Calculated properties

InGaZnO$_{4}$ (amorphous, quench rate = 270 K/ps), H on metal at an O vacancy holding one H (charge +1) | LAK on r2SCAN geometries (remark: such values missed their lab check, which had only other elements; a learned potential made the glass; some sites include a lasting rearrangement of the glass) | ²H C_Q magnitude (mean of 24 sites): 0.064 MHz | unsigned quadrupolar coupling C_Q of the ²H nucleus, lowest value among 24 sites: 0.031 MHz | magnitude of the ²H NQCC C_Q, highest of 24 sites: 0.094 MHz | ²H NQCC (C_Q) magnitude scatter (1σ, N = 24 sites): 0.016 MHz | size of the quadrupole coupling C_Q of ²H (mean over the 4 sites where it's bonded to 1 Ga): 0.080 MHz | size of the quadrupole coupling C_Q of ²H (mean over the 4 sites where it's bonded to 1 Ga and 1 Zn): 0.072 MHz